Simulation summary

[rev-vdW-DF2] Rh(1,5-cyclooctadiene)* + O* → Rh(cyclo[CCH₂CH₂CHCHCH₂CH₂CH])* + OH* on the Rh(100) surface, cod: 1,5-cyclooctadiene (remark: this method puts whole depositions too far uphill): reaction energy with each species adsorbed separately = -0.21 eV